Simulation summary

hexagonal C<sub>2</sub>SiTi<sub>3</sub> (space group P6<sub>3</sub>/mmc, #194), Rh diffusion by exchange with a vacancy, on Si's site, paired with a vacancy of Si by r2SCAN (remark: this method missed its lab check; a lower path may be missing; diffusion in real samples may be far faster) → diffusion activation energy at the equilibrium vacancy concentration, bulk Si reference 2.82 eV
vitreous Ga<sub>2</sub>O<sub>3</sub>, one N2 molecule, at one cell's lowest site, centred 2.12 Å from the nearest atom of the undisturbed glass, closest contact N to O 2.47 Å by r²SCAN+rVV10 (remark: not checked against measurements; a learned potential made the glass) → energy of solution from the gas phase (negative if energetically favourable) 0.89 eV, solution-energy zero-point correction ΔE<sub>ZPE</sub> 0.07 eV
gas-phase reaction Hf(N(CH3)2)3Cp + Si(NH2)4 → Hf(N(CH3)2)3(NH2) + Si(NH2)3(cyclo[CHCHCHCHCH]), second reactant: a molecular model of an amino group; surface modeled: silicon nitride by r²SCAN-D4//ωB97X-D3(BJ) (remark: not checked against measurements; the saddle lies below the separated products; another of the model's groups binds in the highest saddle, which may lie too low) → enthalpy of activation at 298 K (singlet pathway, from separated reactants) 72.6 kJ mol⁻¹
grain-boundary Ir in bcc Mo, S3 (112)[1-10] symmetric tilt boundary, one solute atom per 0.73 nm² by PBEsol (remark: only its sign in r2SCAN was checked against measurements) → solute-induced change in the work of separation per solute atom in the Rice-Wang model, lowest-energy site on either fracture surface (negative = embrittling) -0.27 eV
Si<sub>3</sub>H<sub>8</sub>(ads) → SiH<sub>3</sub>SiH<sub>2</sub>SiH<sub>2</sub>(ads) + H(ads) on Si-terminated IrSi(011), axes b < a < c, at an Si precoverage of 7.6 nm⁻², 1.57 nm² cell by harmonic transition-state theory on rev-vdW-DF2 (remark: this method missed its lab check on clean surfaces' barriers) → base-10 logarithm of the forward reaction rate constant in s⁻¹ at 200 °C 7.8, base-10 logarithm of the forward reaction rate constant in s⁻¹ at 300 °C 8.6, base-10 logarithm of the forward reaction rate constant in s⁻¹ at 400 °C 9.1, log₁₀(k_−1/s⁻¹), reverse step, per site with θ = 1 for each reacting adsorbate, T = 300 °C 0.9, log10 of the reaction probability per incident gas molecule at 300 °C -3.2
2H-MoSe<sub>2</sub>, I at the Se position (I<sub>Se</sub>), in the growth that favours it most, with chemical potentials relative to the elements of -1.06 eV for I and -1.13 eV for Se by r²SCAN+rVV10 with HSE06 band edges (remark: not converged with the cell's size; not checked against measurements) → defect formation energy at the valence band maximum (q = 0) 1.98 eV
O vacancy near an interface of the HfO<sub>2</sub>/SiO<sub>2</sub>/Si(001) stack, 1.8 Å into the amorphous HfO2 from interface 3, the second interface of SiO2 with HfO2, at a site bonded to 3 Hf by HSE06 (remark: one site in one model; this method missed its lab check) → a<sub>iso</sub> (177Hf, atom with the most spin, q = +1) 232.0 MHz
F-terminated m-ZrO<sub>2</sub>(-111) (18.0 F nm⁻²), reaction Zr* + 4 F* + HCl(g) → Zr vacancy + ZrF3Cl(g) + HF(g) at a top Zr atom (originally bonded to 6 F; already out on the surface, 6.4 Å from its lattice site), in a rebuilt form of the surface, 1.33 nm² cell by rev-vdW-DF2//r²SCAN+rVV10 (remark: r2SCAN+rVV10 missed its lab check on which materials etch; the surface has many rebuilt forms, and lower ones may exist; the surface is metastable, as it has a lower form) → overall reaction energy, normalized per atom removed 2.24 eV